Calculated properties

Q: What does PBEsol give for Y2InN3 in I4/mmm?
A: The c33 is 312.6 GPa and the c44 is 109.9 GPa.

Q: What does LDA give for GaAl2P3 in P3m1?
A: The c33 is 177.6 GPa, the c44 is 45.31 GPa, the Poisson's ratio ν_H in the Hill approximation is 0.258, the empirically estimated Vickers hardness is 7.770 GPa, the polycrystalline longitudinal sound velocity is 7.239 km/s and the shear sound speed (polycrystalline) is 4.134 km/s.

Q: What does r2SCAN+rVV10 give for trigonal Pb3SSeTe in P3m1?
A: The c33 is 74.14 GPa, the c44 is 47.14 GPa, the Poisson's ratio ν_H in the Hill approximation is 0.262, the polycrystalline longitudinal sound velocity is 3.383 km/s, the shear sound speed (polycrystalline) is 1.921 km/s and the Debye temperature (elastic) is 205.5 K.

Q: What does PBEsol give for tetragonal Ti2SnSrO6 in P4/mmm?
A: The c33 is 333.3 GPa, the c44 is 100.4 GPa, the Poisson's ratio ν_H in the Hill approximation is 0.267, the polycrystalline longitudinal sound velocity is 7.654 km/s, the shear sound speed (polycrystalline) is 4.318 km/s and the Debye temperature (elastic) is 627.7 K.